Calculated properties

Calculations on electrons in triclinic C6H6N4O3Pb (space group P-1, #2) with r2SCAN + spin-orbit coupling (remark: The electrons are so heavy that they may hop rather than move in bands, which the calculation assumes) yield a maximum power factor divided by relaxation time at 300 K of 6.3 ×10¹⁰ W/(m K² s), a maximum power factor divided by relaxation time at 600 K of 6.0 ×10¹⁰ W/(m K² s) and a maximum power factor divided by relaxation time at 900 K of 4.9 ×10¹⁰ W/(m K² s). Calculations on electrons in orthorhombic Cs7Au5O2 (space group Immm, #71) with HSE06 + spin-orbit coupling yield a maximum power factor divided by relaxation time at 300 K of 7.6 ×10¹⁰ W/(m K² s), a maximum power factor divided by relaxation time at 600 K of 20 ×10¹⁰ W/(m K² s) and a maximum power factor divided by relaxation time at 900 K of 31 ×10¹⁰ W/(m K² s). With r2SCAN + spin-orbit coupling, we obtain for electrons in farringtonite Mg3(PO4)2 (space group P21/c, #14) a maximum power factor divided by relaxation time at 300 K of 3.0 ×10¹⁰ W/(m K² s), a maximum power factor divided by relaxation time at 600 K of 8.3 ×10¹⁰ W/(m K² s) and a maximum power factor divided by relaxation time at 900 K of 15 ×10¹⁰ W/(m K² s). With HSE06 + spin-orbit coupling, we obtain for holes in monoclinic VOF3 (space group P21/c, #14) (remark: The holes are so heavy that they may hop rather than move in bands, which the calculation assumes) a maximum power factor divided by relaxation time at 300 K of 6.8 ×10¹⁰ W/(m K² s), a maximum power factor divided by relaxation time at 600 K of 6.3 ×10¹⁰ W/(m K² s) and a maximum power factor divided by relaxation time at 900 K of 5.8 ×10¹⁰ W/(m K² s). With r2SCAN + spin-orbit coupling, we obtain for electrons in tetragonal SrHfO3 (space group I4/mcm, #140) a maximum power factor divided by relaxation time at 300 K of 7.6 ×10¹⁰ W/(m K² s), a maximum power factor divided by relaxation time at 600 K of 26 ×10¹⁰ W/(m K² s) and a maximum power factor divided by relaxation time at 900 K of 53 ×10¹⁰ W/(m K² s). With r2SCAN + spin-orbit coupling, we obtain for electrons in orthorhombic ThSe2 (space group Pnma, #62) (remark: The undoped crystal's own electrons and holes change the coefficient by 10 μV/K or more up to 10¹⁸ per cm³ at 900 K, and the second set's often at heavier doping and lower temperature too. Those values hang on the gap, and on giving electrons and holes the same relaxation time. r2SCAN usually makes a gap too narrow. HSE06 gives these bands a gap of 1.03 eV) a maximum power factor divided by relaxation time at 300 K of 3.8 ×10¹⁰ W/(m K² s), a maximum power factor divided by relaxation time at 600 K of 9.7 ×10¹⁰ W/(m K² s) and a maximum power factor divided by relaxation time at 900 K of 16 ×10¹⁰ W/(m K² s). With HSE06 + spin-orbit coupling, we obtain for holes in tetragonal TaMoN (space group P4/nmm, #129) a maximum power factor divided by relaxation time at 300 K of 0.30 ×10¹⁰ W/(m K² s), a maximum power factor divided by relaxation time at 600 K of 2.0 ×10¹⁰ W/(m K² s) and a maximum power factor divided by relaxation time at 900 K of 4.9 ×10¹⁰ W/(m K² s). With r2SCAN + spin-orbit coupling, we obtain for holes in trigonal ordered Mg0.5Hg0.5Se (space group P3m1, #156) (remark: The undoped crystal's own electrons and holes change the coefficient by 10 μV/K or more up to 10¹⁸ per cm³ at 600 K and up to 10¹⁹ at 900 K, and the second set's often at heavier doping and lower temperature too. Those values, of which some even have their sign reversed, hang on the gap, and on giving electrons and holes the same relaxation time. r2SCAN usually makes a gap too narrow. HSE06 gives these bands a gap of 1.03 eV) a maximum power factor divided by relaxation time at 300 K of 6.8 ×10¹⁰ W/(m K² s), a maximum power factor divided by relaxation time at 600 K of 20 ×10¹⁰ W/(m K² s) and a maximum power factor divided by relaxation time at 900 K of 36 ×10¹⁰ W/(m K² s).